First-principles data

Within DFT (r2SCAN), tetragonal Mg₂BaGe₂ (I4/mmm, No. 139) is found to have a width of the energy window where the principal components of Re ε differ in sign of 0.00 eV, a metric chroma (C*) of 2, a CIE L* of 75, an a* of 1, a CIELAB yellow-blue coordinate b* of -1 and a lowest plasma energy E_p over electric-field directions of 1.98 eV.
Within r2SCAN+D4, TiTeS (P3m1) is found to have a width of the energy window where the principal components of Re ε differ in sign of 0.00 eV, a metric chroma (C*) of 9, a CIE L* of 69, an a* of -8, a CIELAB yellow-blue coordinate b* of 4 and a lowest plasma energy E_p over electric-field directions of 0.50 eV.
tetragonal ZnSrSbAs (P4/nmm, No. 129) was studied in DFT (r2SCAN), where its width of the energy window where the principal components of Re ε differ in sign equals 1.28 eV, its metric chroma (C*) equals 13, its CIE L* equals 59, its a* equals 6, its CIELAB yellow-blue coordinate b* equals -12 and its lowest plasma energy E_p over electric-field directions equals 0.81 eV.
hexagonal BeNiHf₂Si₂ (P6̄m2, No. 187) was studied in DFT (r2SCAN), where its width of the energy window where the principal components of Re ε differ in sign equals 0.00 eV, its metric chroma (C*) equals 1, its CIE L* equals 71, its a* equals 1, its CIELAB yellow-blue coordinate b* equals 1 and its lowest plasma energy E_p over electric-field directions equals 3.81 eV.
Within r2SCAN+rVV10, ThAsTe (P4/nmm) is found to have a width of the energy window where the principal components of Re ε differ in sign of 1.04 eV, a metric chroma (C*) of 8, a CIE L* of 64, an a* of 0.00, a CIELAB yellow-blue coordinate b* of -8 and a lowest plasma energy E_p over electric-field directions of 0.82 eV.
orthorhombic Co₂CaB₂ (Fddd, No. 70) was studied in DFT (r2SCAN), where its width of the energy window where the principal components of Re ε differ in sign equals 0.00 eV, its metric chroma (C*) equals 10, its CIE L* equals 77, its a* equals -1, its CIELAB yellow-blue coordinate b* equals 10 and its lowest plasma energy E_p over electric-field directions equals 1.64 eV.
Within DFT (r2SCAN), BaMo2N4 (P6322) is found to have a width of the energy window where the principal components of Re ε differ in sign of 0.02 eV, a metric chroma (C*) of 25, a CIE L* of 55, an a* of 23, a CIELAB yellow-blue coordinate b* of 8 and a lowest plasma energy E_p over electric-field directions of 1.87 eV.
Within r2SCAN+rVV10, cubic PtY₄Te₃ (Pm3̄m, No. 221) is found to have a width of the energy window where the principal components of Re ε differ in sign of 0.00 eV, a metric chroma (C*) of 30, a CIE L* of 52, an a* of 15, a CIELAB yellow-blue coordinate b* of -25 and a lowest plasma energy E_p over electric-field directions of 3.42 eV.